First-principles data

Sc2Ru4GaAl [P4/mmm], neutral Ga-on-Al antisite, 32-atom cell | HSEsol | DOS within ~0.4 eV of E_F 0.738 states/eV per atom
AgNiCo₂ [I4/mmm, No. 139], aluminum substituting for cobalt (Al(Co)), 1 in 18 | DFT-r2SCAN | substitutional energy -1.16 eV
DyAgCu4 [F-43m] | DFT-r2SCAN (remark: doubtful: the cells may be in different spin or electronic states, so their differences needn't come from the stated change) | DOS within ~0.4 eV of E_F 1.042 states/eV per atom | electron spin polarization in an energy window around E_F -54.67 % | largest atomic spin magnetic moment 4.645 μ_B
SnScO₂(112̄0) [R3̄m, No. 166], 8.0 Å film | DFT-r2SCAN | DOS within ~0.2 eV of E_F 0.060 states/eV per atom
Pd₂IrTe₆ [P3̄1m, No. 162], neutral palladium monovacancy (V(Pd)), 27-atom cell, from the pure elements | BEEF-vdW (remark: doubtful: it includes the strain energy of another functional's geometry) | formation energy E_f 1.32 eV
Ni₃Ta₄ [Cmmm, No. 65] | DFT-PBEsol | DOS within ~0.4 eV of E_F 0.912 states/eV per atom
InSn₃Ge₁₁C₃ [P1, No. 1], close pair | DFT-HSE06 | DOS within ~0.4 eV of E_F 0.185 states/eV per atom
RuNb₂Ta₂(101) [I4/mmm, No. 139], 9.4 Å film | PET-MAD-S 1.6 (machine-learned potential) | surface energy σ 2.82 J m⁻²